According to r²SCAN, Hf3CTe (Cmcm) has a hyperbolic bandwidth of 0.00 eV, a chroma of 8, a CIELAB lightness of 75, a redness (a*) of -1, a CIELAB b* of 8 and a lowest plasma energy ħω_p over all polarisations of 2.10 eV.

At the r²SCAN+rVV10 level, SrAu2Al (P63/mmc) shows a magnetization M of 0.00 μB/atom.

At the HSE06 level, SnGeO₄ (#65) shows a theoretical direct band gap of 3.06 eV, a calculated density of 6.66 g/cm³ and an energy above the convex hull of competing phases of 51 meV atom⁻¹.

According to Boltzmann equation in PET-MAD (on a structure that the potential relaxed and DFT didn't), t-lanthanum vanadate (temperature: 600) has an isotropic average of the lattice thermal conductivity κ_l at 600 K from MLP-based BTE calculations of 3.30 W m⁻¹ K⁻¹, a maximum directional lattice thermal conductivity κ_lat at T = 600 K (BTE with MLIP force constants) of 4.50 W m⁻¹ K⁻¹, a MLIP-BTE phonon thermal conductivity at 600 K, minimised over all directions of 2.70 W m⁻¹ K⁻¹, a MLIP-based Boltzmann-transport lattice thermal conductivity anisotropy (highest/lowest direction) at 600 K of 1.63, a mean lattice contribution to the thermal conductivity at 600 K with all elements monoisotopic (Boltzmann equation, machine-learnt potential) of 3.30 W m⁻¹ K⁻¹ and a MLIP-predicted mean relative line width of the phonon modes at 600 K from the Peierls-Boltzmann equation of 5.2 %.